Calculated properties

Sr2ZrPd3Sb4 (space group P-4m2) by r2SCAN -> average Bader volume per Sr atom 19.9 Å3, average Bader volume per Zr atom 17.6 Å3, average Bader volume per Pd atom 23.7 Å3, average Bader volume per Sb atom 29.3 Å3
AgLuBaSe2S (space group Cmcm, orthorhombic) by r2SCAN+rVV10 -> average Bader volume per Ag atom 19.2 Å3, average Bader volume per Ba atom 26.1 Å3, average Bader volume per Lu atom 14.5 Å3, average Bader volume per Se atom 32.2 Å3, average Bader volume per S atom 25.5 Å3
Ir2ScY (space group Fm-3m, cubic) by r2SCAN -> average Bader volume per Y atom 12.9 Å3, average Bader volume per Sc atom 10.1 Å3, average Bader volume per Ir atom 25.1 Å3
BeLuTlF6 (space group P21/m, monoclinic) by r2SCAN -> average Bader volume per Tl atom 26.9 Å3, average Bader volume per Lu atom 11.1 Å3, average Bader volume per Be atom 1.3 Å3, average Bader volume per F atom 13.6 Å3
Ti3AlRbO8 (space group Cm, monoclinic) by r2SCAN -> average Bader volume per Rb atom 21.3 Å3, average Bader volume per Al atom 3.3 Å3, average Bader volume per Ti atom 6.8 Å3, average Bader volume per O atom 13.0 Å3
TmRbS2 (space group R-3m, rhombohedral) by r2SCAN+rVV10 -> average Bader volume per Rb atom 26.6 Å3, average Bader volume per Tm atom 14.5 Å3, average Bader volume per S atom 31.5 Å3
Mg2Ag5Al (space group Pbam) by r2SCAN -> average Bader volume per Mg atom 6.0 Å3, average Bader volume per Ag atom 22.6 Å3, average Bader volume per Al atom 12.3 Å3
ZnIrMg2 (space group Cmcm, orthorhombic) by r2SCAN -> average Bader volume per Mg atom 6.1 Å3, average Bader volume per Ir atom 36.4 Å3, average Bader volume per Zn atom 17.5 Å3
NaMg3H2As3O12 (space group C2/c, monoclinic) by r2SCAN -> average Bader volume per Na atom 8.6 Å3, average Bader volume per Mg atom 4.7 Å3, average Bader volume per H atom 1.3 Å3, average Bader volume per As atom 7.4 Å3, average Bader volume per O atom 15.2 Å3
ZnAuHf (space group P-62m, hexagonal) by r2SCAN -> average Bader volume per Hf atom 14.1 Å3, average Bader volume per Au atom 24.5 Å3, average Bader volume per Zn atom 14.6 Å3
CsIO3 (space group Pmn21, orthorhombic) by r2SCAN -> average Bader volume per Cs atom 34.3 Å3, average Bader volume per I atom 17.1 Å3, average Bader volume per O atom 17.2 Å3
Ni5FeMg2B2 (space group P4/mbm, tetragonal) by r2SCAN -> average Bader volume per Mg atom 5.1 Å3, average Bader volume per Fe atom 12.2 Å3, average Bader volume per Ni atom 13.7 Å3, average Bader volume per B atom 8.6 Å3
Ca2Ga2Sn2O9 (space group Pbcn) by r2SCAN -> average Bader volume per Ca atom 11.7 Å3, average Bader volume per Ga atom 8.6 Å3, average Bader volume per Sn atom 10.3 Å3, average Bader volume per O atom 14.3 Å3
ordered Zr0.5Ti2.5Ru2 (space group P4/mmm, tetragonal) by r2SCAN -> average Bader volume per Zr atom 21.0 Å3, average Bader volume per Ti atom 10.4 Å3, average Bader volume per Ru atom 20.4 Å3
Ru2MgSb2 (space group I4/mmm, tetragonal) by r2SCAN -> average Bader volume per Mg atom 8.6 Å3, average Bader volume per Ru atom 22.4 Å3, average Bader volume per Sb atom 25.6 Å3
Ir3Rh (space group Pm-3m, cubic) by r2SCAN -> average Bader volume per Rh atom 12.7 Å3, average Bader volume per Ir atom 14.5 Å3
BaCo(CO3)2 (space group P-1) by r2SCAN+U -> average Bader volume per Ba atom 24.0 Å3, average Bader volume per Co atom 9.2 Å3, average Bader volume per C atom 3.4 Å3, average Bader volume per O atom 14.1 Å3
YTiGe3 (space group P63/mmc) by r2SCAN -> average Bader volume per Y atom 16.1 Å3, average Bader volume per Ti atom 10.9 Å3, average Bader volume per Ge atom 23.1 Å3
Sr4MgZn3 (space group Pmm2) by r2SCAN -> average Bader volume per Sr atom 25.6 Å3, average Bader volume per Mg atom 36.2 Å3, average Bader volume per Zn atom 42.8 Å3
AuCu6Pd5 (space group Cmmm, orthorhombic) by r2SCAN -> average Bader volume per Pd atom 15.6 Å3, average Bader volume per Cu atom 10.8 Å3, average Bader volume per Au atom 17.6 Å3
Zn5Pd6Sb (space group Cmmm, orthorhombic) by r2SCAN -> average Bader volume per Pd atom 16.8 Å3, average Bader volume per Zn atom 11.5 Å3, average Bader volume per Sb atom 18.4 Å3
ordered CaGa0.5Al0.5 (space group Cmcm, orthorhombic) by r2SCAN -> average Bader volume per Ca atom 15.9 Å3, average Bader volume per Ga atom 37.5 Å3, average Bader volume per Al atom 28.9 Å3
ZrAl2Y2Ba5O13 (space group P63/mmc, hexagonal) by r2SCAN -> average Bader volume per Ba atom 25.6 Å3, average Bader volume per Y atom 11.8 Å3, average Bader volume per Al atom 3.5 Å3, average Bader volume per Zr atom 9.7 Å3, average Bader volume per O atom 16.3 Å3
LuKPo2 (space group P63/mmc, hexagonal) by r2SCAN+rVV10 -> average Bader volume per K atom 23.2 Å3, average Bader volume per Lu atom 16.9 Å3, average Bader volume per Po atom 52.2 Å3